Computed values

## reaction of adsorbed cyclo[C(CHCH2)CHCHCHCH] with adsorbed O to adsorbed cyclo[C(CHCH)CHCHCHCH] and OH on Ru(10-11)
rev-vdW-DF2 results
remark: this method missed its lab check
activation barrier with respect to the separately adsorbed reactants: 1.30 eV

## surface reaction Me-amd(ads) + N2H4(ads) → HMe-amd(ads) + NH2NH(ads) on Rh(111), HMe-amd: N,N'-dimethylacetamidine, Me-amd: N,N'-dimethylacetamidinate
optB88-vdW//rev-vdW-DF2 results
remark: the same calculation in rev-vdW-DF2 missed its lab check
activation barrier with respect to the separately adsorbed reactants: 0.55 eV

## step in which adsorbed CCHO and adsorbed O react to give adsorbed CCO and adsorbed OH on Mo(111)
optB88-vdW//rev-vdW-DF2 results
remark: the same calculation in rev-vdW-DF2 missed its lab check
activation barrier with respect to the separately adsorbed reactants: 1.40 eV

## reaction NbF5* + SiCl3* → NbF4* + SiCl3F* on the Si-terminated NbSi2(10-12) surface
r2SCAN+rVV10//rev-vdW-DF2 results
remark: the same calculation in rev-vdW-DF2 missed its lab check; further bonds break past the saddle
activation barrier with respect to the separately adsorbed reactants: 0.61 eV

## the reaction Ir(acac)2* + H* → Ir(acac)* + Hacac* on Ir(211), Hacac: acetylacetone (enol), acac: acetylacetonate
RPBE//rev-vdW-DF2 results
remark: the path may rise further; a lower path, on which other bonds change too, may exist; the barrier may be far too high, as the path may not begin at the reactant's lowest pose; only an estimate, as no saddle converged
activation barrier with respect to the separately adsorbed reactants: 2.45 eV

## step in which adsorbed CH2C(O)CHNCH and adsorbed O react to give adsorbed CH2C(O)CHNC and adsorbed OH on Cu(111)
RPBE//rev-vdW-DF2 results
activation barrier with respect to the separately adsorbed reactants: 0.29 eV

## the reaction Sc(acac)2* + H* → Sc(acac)* + Hacac* on Al/Sc-terminated Al3Sc(111), Hacac: acetylacetone (enol), acac: acetylacetonate
optB88-vdW//rev-vdW-DF2 results
remark: the same calculation in rev-vdW-DF2 missed its lab check; the saddle is only one stage's, and another may be higher; the barrier may be too low, as DFT didn't follow the whole path; DFT didn't follow the whole path; the saddle is mainly another motion than the bond's breaking
activation barrier with respect to the separately adsorbed reactants: 2.81 eV

## surface reaction WOF4_ads + H_ads → WOF3_ads + HF_ads on Si-terminated tetragonal WSi2(112)
RPBE//rev-vdW-DF2 results
activation barrier with respect to the separately adsorbed reactants: 1.77 eV

## formation of TiCl3* and C2H6* from Ti(C2H5)Cl3* and H* on Al-terminated γ-TiAl(110)
RPBE//rev-vdW-DF2 results
remark: a much lower path may exist
activation barrier with respect to the separately adsorbed reactants: 1.12 eV

## surface step MoI4* + Si* ⟶ MoI3* + SiI* on tetragonal MoSi2(112) terminated by Si
r2SCAN+rVV10//rev-vdW-DF2 results
remark: the same calculation in rev-vdW-DF2 missed its lab check; a lower path, on which other bonds change too, may exist
activation barrier with respect to the separately adsorbed reactants: 1.22 eV

## reaction Al(CH3)3* + TaBr5* → Al(CH3)3Br* + TaBr4* on the Al-terminated Al3Ta(110) surface
r2SCAN+rVV10//rev-vdW-DF2 results
remark: the same calculation in rev-vdW-DF2 missed its lab check; close to its periodic image, so may depend on the cell's size; only an estimate, as no saddle converged; further bonds break past the saddle
activation barrier with respect to the separately adsorbed reactants: 0.79 eV